C2H12F6N2Si in C2/c / r2SCAN+rVV10 / occupation n_2p per C atom 3.2 / C 2p-band center vs. VBM (occupied states) -2.63 eV / occupation n_2p per F atom 5.7 / F 2p-band center vs. VBM (occupied states) -1.76 eV